Calculated properties

At the r2SCAN+rVV10 level, ZnO in the flat-layer P6_3/mmc-type hexagonal structure (planarity imposed), cation sites 8.33% occupied by In and 4.17% vacant for charge neutrality (zero stress, one Zn<sub>42</sub>In<sub>4</sub>O<sub>48</sub> special quasirandom structure (SQS)) shows a Zn effective coordination number of 4.3, an average bond length of Zn of 2.019 Å, an In effective coordination number of 4.8, an average bond length of In of 2.100 Å, an O effective coordination number of 4.2 and an average bond length of O of 2.027 Å.

According to r2SCAN+rVV10, Be-doped layered hexagonal ZnO (25% of cation sites, layers held flat) (ε<sub>xx</sub> = ε<sub>yy</sub> = +2% referred to the wurtzite phase's (0001) plane, one SQS realization, Zn<sub>36</sub>Be<sub>12</sub>O<sub>48</sub>) has a Zn effective coordination number of 3.6, an average bond length of Zn of 1.939 Å, a Be effective coordination number of 3.0, an average bond length of Be of 1.590 Å, an O effective coordination number of 2.7 and an average bond length of O of 1.767 Å.

According to r2SCAN+rVV10, Zn-doped m-ZrO<sub>2</sub> (P21/c), 3.12 cat% Zn, with 1.56% compensating O vacancies (epitaxially strained to the (001) plane of the polar phase at +2% biaxial strain, in its own lowest-energy orientation, single Zr<sub>31</sub>ZnO<sub>63</sub> SQS) has a Zn effective coordination number of 5.3, an average bond length of Zn of 2.109 Å, a Zr effective coordination number of 6.6, an average bond length of Zr of 2.136 Å, an O effective coordination number of 3.4 and an average bond length of O of 2.138 Å.